Computed values

BaAlGe (P-6m2)
functional: r2SCAN
E_form: -0.57 eV/atom

FeIr6Ga5 (Immm)
functional: r2SCAN
E_form: -0.40 eV/atom